DFT results

r²SCAN+rVV10 predicts that the (110) P4O7 surface (space group P21/c, No. 14) has an IP of 6.88 eV. r²SCAN+rVV10 gives the (011) PbSeO4 surface (space group P21/c, No. 14) an IP of 7.77 eV. DFT-r2SCAN predicts that the (110) surface of chalcopyrite InAlAs2 (space group I-42d) has an IP of 5.40 eV. r²SCAN+rVV10 predicts that the (11-20) surface of CdAlAsSe (space group R3m) has an IP of 5.79 eV.